First-principles data

clean molybdenum (110) surface, Mo(C6H6)2 adsorbed on a full inhibitor layer of butanethiol (bound by BuSH → C4H9S* + ½ H2; 5.9 per nm²), less one molecule per cell,, simulation cell cross-section 1.54 nm² | r²SCAN+rVV10 (remark: not checked against measurements; a structure isn't fully relaxed) | molecular E_ads, negative for exothermic adsorption -0.54 eV
clean tungsten (110) surface, tetrakis(ethylmethylamido)hafnium adsorbed, simulation cell cross-section 1.13 nm² | rev-vdW-DF2//r²SCAN+rVV10 (remark: this method missed its lab check on desorption; crowded by its periodic images) | molecular E_ads, negative for exothermic adsorption -3.23 eV
clean ruthenium (0001) surface, bis(ethylcyclopentadienyl)ruthenium adsorbed on a full inhibitor layer of hexanethiol (bound by HexSH → C6H13S* + ½ H2; 5.7 per nm²), simulation cell cross-section 1.57 nm² | rev-vdW-DF2//r²SCAN+rVV10 (remark: not checked against measurements) | molecular E_ads, negative for exothermic adsorption -0.35 eV
amorphous Al2O3 with 7.2 OH/nm², WCl5 adsorbed on a full inhibitor layer of aniline (bound by aniline + OH* → C6H6N* + H2O; 4.5 per nm²), less one molecule per cell,, simulation cell cross-section 1.11 nm² | optB88-vdW//r²SCAN+rVV10 (remark: not checked against measurements; one patch of a glass that a learned potential made; the slab has a lower form) | molecular E_ads, negative for exothermic adsorption -0.81 eV
amorphous HfO2 with 6.7 OH per nm², tricarbonyl(trimethylenemethane)ruthenium adsorbed on a full inhibitor layer of trimethoxy(propyl)silane (bound by Si(nPr)(OMe)3 + H* → SiC5H13O2* + CH4O; 2.5 per nm²), 1.19 nm² cell | r²SCAN+rVV10 (remark: not checked against measurements; one patch of a glass that a learned potential made) | molecular E_ads, negative for exothermic adsorption -0.54 eV
amorphous Ta2O5 with 4.7 OH/nm², tricarbonyl(cycloheptatriene)molybdenum adsorbed, simulation cell cross-section 1.27 nm² | rev-vdW-DF2//r²SCAN+rVV10 (remark: not checked against measurements; one patch of a glass that a learned potential made; the slab has a lower form) | molecular E_ads, negative for exothermic adsorption -1.22 eV
a-Si3N4 slab terminated by NH2 (4.3 nm⁻²) and NH (4.3 nm⁻²), tetrakis(dimethylamido)hafnium adsorbed on a full inhibitor layer of benzotriazole (bound by benzotriazole + NH2* → C6H4N3* + NH3; 3.4 per nm²), simulation cell cross-section 1.16 nm² | rev-vdW-DF2//r²SCAN+rVV10 (remark: not checked against measurements; one patch of a glass that a learned potential made; the slab has a lower form) | molecular E_ads, negative for exothermic adsorption -0.61 eV
methylated a-SiO2 representing SiOCH, with surface densities of 2.8 nm⁻² for Si-CH3 and 1.4 nm⁻² for OH, tricarbonyl(1,3-cyclohexadiene)ruthenium adsorbed on a full inhibitor layer of acetic acid (bound by AcOH + OH* → C2H3O2* + H2O; 0.7 per nm²), simulation cell cross-section 1.45 nm² | optB88-vdW//r²SCAN+rVV10 (remark: not checked against measurements; one patch of a glass that a learned potential made; the slab may have a lower form) | molecular E_ads, negative for exothermic adsorption -0.77 eV
Cu2O(100) surface bearing 5.6 bridging OH groups per nm², representing the native oxide of copper, dicarbonyl(methylcyclopentadienyl)(nitrosyl)molybdenum adsorbed, simulation cell cross-section 1.43 nm² | optB88-vdW//r²SCAN+rVV10 (remark: not checked against measurements) | molecular E_ads, negative for exothermic adsorption -0.94 eV
clean copper (111) surface, tricarbonyl(trimethylenemethane)ruthenium adsorbed on a full inhibitor layer of benzenethiol (bound by PhSH → C6H5S* + ½ H2; 5.4 per nm²), less one molecule per cell,, simulation cell cross-section 1.48 nm² | r²SCAN+rVV10 (remark: not checked against measurements) | molecular E_ads, negative for exothermic adsorption -0.44 eV
amorphous TiO2 with 4.1 OH/nm², H2O adsorbed on a full inhibitor layer of ethanol (bound by EtOH + OH* → C2H5O* + H2O; 4.1 per nm²), simulation cell cross-section 1.46 nm² | HSE06-D3(BJ)//r²SCAN+rVV10 (remark: r2SCAN+rVV10 missed its lab check on layers' densities and losses; one patch of a glass that a learned potential made) | molecular E_ads, negative for exothermic adsorption -0.77 eV